crystal	symmetry	system	theory	remark	net moment [μB per atom]	experiment
NaSbVO4	P4322	-	r2SCAN	-	0.00	-
TbNi2B2C	I4/mmm	-	PBEsol	-	0.97	-
Co3Al2GeO8	Imm2	-2.25% uniaxial strain along [100]	PBEsol	-	0.10	-
Cu2SnO4	Fd-3m	-	rVV10	-	0.29	-
CrV2CGe	Cmcm, no. 63	-	PBE	-	0.00	-
hercynite (FeAl2O4)	-	[110] axis strained uniaxially by +2%	PBE	-	0.00	-
CaMn2P2	P-3m1	-	PBEsol	-	0.67	-
Ag5CoSn2	Pmm2	at 2.5 GPa	BLYP	-	0.15	-
Mn3IrN	P-4m2, no. 115	uniaxial [100] strain of -2.4%, laterally clamped	PBE	-	0.00	-
Fe4Pt	R-3m, no. 166	in the Fe4Co lattice	PBEsol	-	2.12	-
CsCl-type CoSi	Pm-3m	+1.2% biaxial strain in the (111) plane	PBE	-	0.31	-
FePt3	P4/mmm, no. 123	+2.25% (001) biaxial strain	LAK	-	0.00	unstrained FePt3 (disordered, Fm-3m): saturation moment per atom = 1 μB (disordered by plastic deformation, 24.9 at.% Fe)
ZrMnAuIn	P4mm, no. 99	-	PBE	-	0.72	-
Cu2FeF5	C2/c, no. 15	-	PBE+U	-	0.62	-
W4VN5	I4/m, no. 87	pressure: 4.5 GPa	LDA	doubtful	0.20	-
HfVS4	-	sheet, +4% biaxial strain in its plane	MS2	-	0.17	-
RbCrGeO4	P63, no. 173	-	PBE+U	-	0.00	-
Ba5MoV4O15	Cmmm, no. 65	-	PBE+U	-	0.24	-
Fe4Se3Te	Pmm2, no. 25	+2% (001) biaxial strain	AM05	-	1.01	-
EuH2	Pnma, no. 62	+0.75% (001) biaxial strain	SCAN	-	2.33	-
NiPt	P-6m2, no. 187	[0001] axis strained uniaxially by +2.4%	PBEsol	-	0.54	unstrained NiPt (disordered, Fm-3m): saturation moment per atom = 0.25 μB (disordered, vibrating sample magnetometer)
NiAg	P-6m2, no. 187	-	LDA (VWN)	doubtful	0.09	-
CuMnSb	I-4m2	-	r2SCAN	-	0.00	-
Cr2MoN3	P-62m, no. 189	42% unlike-species pairs, P-62m ordering	r2SCAN	doubtful	0.43	-